We ran SevenNet-0 (machine-learned potential) on orthorhombic YPd2Zn (Pmma, No. 51) and found that its formation energy is -0.7 eV per atom.
When rhombohedral MgGe3S2Se2 (R-3m, No. 166) is calculated with SevenNet-l3i5 (machine-learned potential), the formation energy is -0.5 eV per atom.
We ran r2SCAN meta-GGA on rhombohedral HfTi3C3Si (R3m, No. 160) and found that its formation energy is -0.9 eV per atom.
We ran DFT (PBEsol) on rhombohedral HgCd4Se2Te3 (R3m, No. 160) and found that its formation energy is -0.4 eV per atom.
When TiPt5P (P4/mmm) is calculated with PET-OMat-S (machine-learned potential), the formation energy is -0.7 eV per atom.
When monoclinic BiAs7Se12 (Pm, No. 6) is calculated with r2SCAN+D3(BJ), the formation energy is -0.1 eV per atom.
We ran TM on rhombohedral CrAs2Se6 (R3, No. 146) (remark: doubtful: it includes the strain energy of another functional's geometry) and found that its formation energy is -0.1 eV per atom.
We ran r2SCAN meta-GGA on tetragonal SrLiTeF (P4/nmm, No. 129) and found that its formation energy is -2.6 eV per atom.
When rhombohedral TiPt2Al4 (R-3m, No. 166) is calculated with OFR2 (remark: doubtful: it includes the strain energy of another functional's geometry), the formation energy is -0.9 eV per atom.
We ran HSE06 hybrid DFT on V3Al (P4/mmm) and found that its formation energy is -0.2 eV per atom.
We ran MACE-MPA-0 (machine-learned potential) on tetragonal TaAu6Sb (P4/mmm, No. 123) and found that its formation energy is 0.1 eV per atom.
We ran DFT (PBEsol) on cubic Sr2MoCdO6 (Fm-3m, No. 225) and found that its formation energy is -2.3 eV per atom.
We ran r2SCAN meta-GGA on orthorhombic NbCu3Al (Cmcm, No. 63) and found that its formation energy is -0.1 eV per atom.
When orthorhombic NbIr (Pmma, No. 51) is calculated with vdW-DF3-opt2 (remark: doubtful: it includes the strain energy of another functional's geometry), the formation energy is -0.5 eV per atom.
We ran TM on monoclinic Pt2Cu3Au3 (P2/m, No. 10) (P2/m order with 53% unlike pairs) (remark: doubtful: it includes the strain energy of another functional's geometry) and found that its formation energy is 0.0 eV per atom.
We ran r2SCAN meta-GGA on orthorhombic HfV2N2 (Immm, No. 71) and found that its formation energy is -1.3 eV per atom.
When Cs2SnF2Br2Cl2 (Fmmm) is calculated with PET-MAD-S 1.6 (machine-learned potential), the formation energy is -2.1 eV per atom.
We ran AM05 on Li2HgGeS3Se (P1) (P1 order with 50% unlike pairs) (remark: doubtful: it includes the strain energy of another functional's geometry) and found that its formation energy is -0.8 eV per atom.
When Pb2MgZnS4 (Pmmm) is calculated with HSE06 hybrid DFT (remark: doubtful: it includes the strain energy of another functional's geometry), the formation energy is -0.6 eV per atom.
We ran PET-OMAD-S (machine-learned potential) on monoclinic NaAgTa2N4 (C2, No. 5) (C2 order) and found that its formation energy is -0.7 eV per atom.
When MgZrF6 (P4/mmm) is calculated with SevenNet-0 (machine-learned potential), the formation energy is -3.3 eV per atom.
When tetragonal Ti2WAl2 (P4/mbm, No. 127) is calculated with PET-MAD-S 1.6 (machine-learned potential), the formation energy is -0.2 eV per atom.
When rhombohedral AuTePSe (R3m, No. 160) is calculated with SCAN+rVV10, the formation energy is 0.2 eV per atom.
We ran SevenNet-0 (machine-learned potential) on Cu2HgSiSTe3 (Cm) and found that its formation energy is -0.2 eV per atom.